Computed values

Formula & Functional & Calculated largest E$_{g}$ near the Fermi energy [eV] & Calculated HOMO-LUMO energy gap ΔE$_{HL}$ [eV] \\
\hline
β-K2SO4-type Ba$_{2}$SiO$_{4}$ & HISS & 7.230 & 7.230 \\